First-principles data

According to r2SCAN+rVV10 with HSE06 band edges, trigonal TiTe2(0001)/trigonal MgI2(0001) (remark: this method failed a lab check: a barrier's change between two metals on one substrate) has a Schottky barrier Φn of 2.21 eV and a Schottky barrier Φp of 1.93 eV.